Computed values

Formula, Space group, System, experiment, Method, Result
trigonal HfMoO4(TeO3), P3m1, compare: mixture, -, PBEsol against the same mixture, ΔE vs. competing-phase mixture (PBEsol) 77 meV/atom
orthorhombic CaYMn2O6, Pmc21, -, -, r2SCAN+U, ΔEf -2.8 eV/atom
monoclinic Li7Fe7Mo2O16, C2/m, -, -, r2SCAN+U, net spin moment 0.3 μB per atom
hexagonal WMnGa4, P6422, -, -, DFT-r2SCAN, ΔEf 0.0 eV/atom
NaLaPtSn, F-43m, -, -, DFT-PBE, average volume per atom 23 Å³/atom
NaNbO3, Pnma, -, "NaNbO3 (orthorhombic, Pbcm): density 4.55 g/cm³", DFT-PBE, crystallographic density Dx 4.35 g/cm³; energy above the convex hull of competing phases 167 meV/atom; cohesive energy Ec 5.84 eV/atom
B5C2, C2/m, -, -, DFT-r2SCAN, net spin moment 0.0 μB per atom
tetragonal YCo2Ge2, I4/mmm, -, -, DFT-PBE, net spin moment 0.0 μB per atom
rhombohedral UTaO4, R-3m, -, -, r2SCAN+U, crystallographic density Dx 11.08 g/cm³; energy above the convex hull of competing phases 179 meV/atom; total density of states (TDOS) at EF 0.04 per eV per atom
tetragonal Cu2BeI4, I-4, -, -, HSE06+D3, net spin moment 0.0 μB per atom
hexagonal GdCuSi, P63/mmc, -, "GdCuSi (AlB2 type, P6/mmm): saturation moment per atom 2.3 μB", DFT-PBE, net spin moment 2.4 μB per atom
orthorhombic SrB2O4 (strontium metaborate), Pbcn, -, -, DFT-r2SCAN, net spin moment 0.0 μB per atom